Computed values

monoclinic ZrO2 (P21/c), vacancy of Zr, charge -3, spin 1/2, about C1 symmetry, nucleus: Zr with 7 O at 2.07 to 2.25 Å, 3.2 Å from the atom with the most spin | PBEsol on HSE06 geometries (remark: this charge is never the stable one; the isotropic part lacks core polarization) | ⁹¹Zr anisotropic hyperfine coupling constant b (A∥ = a + 2b) -0.11 MHz
ordered Hf0.5Zr0.5O2 (Pc), substitutional Si impurity at the Hf site, polar orthorhombic phase, Hf and Zr in alternate (001) planes, charge +1, spin 1/2, about C1 symmetry, nucleus: Zr with 7 O at 2.03 to 2.27 Å, 3.73 Å from the atom with the most spin | DD-PBE0 on HSE06 geometries (remark: the isotropic part lacks core polarization) | ⁹¹Zr anisotropic hyperfine coupling constant b (A∥ = a + 2b) -0.40 MHz
ZrSiO4 (zirconium(IV) silicate) (I41/amd), Zr vacancy defect, charge -3, spin 1/2, about Cs symmetry, nucleus: Zr with 8 O at 2.13 to 2.28 Å, 4.59 Å from the atom with the most spin | DD-PBE0 on HSE06 geometries (remark: this charge is never the stable one; the state is in doubt; the isotropic part lacks core polarization) | ⁹¹Zr anisotropic hyperfine coupling constant b (A∥ = a + 2b) -0.03 MHz